crystal; case; functional; remark; result
Wulff shape of anatase (I41/amd) TiO2; with water at a chemical potential of -1.0 eV from a free molecule's energy at 0 K, built from the faces (001), (100), (101), (110), (112); r²SCAN+rVV10; not checked against measurements; "area share of the (101) faces 29 %; area share of the (001) faces 7 %; area share of the (112) faces 61 %; area share of the (100) faces 3 %; area share of the (110) faces 0.0 %"
Wulff shape of tetragonal (P42/nmc) HfO2; indexed on the primitive cell, bare, built from the faces (001), (100), (101), (110), (112); r²SCAN+rVV10; not checked against measurements; "area share of the (101) faces 76 %; area share of the (001) faces 8 %; area share of the (110) faces 6 %; area share of the (100) faces 10 %; area share of the (112) faces 0.0 %"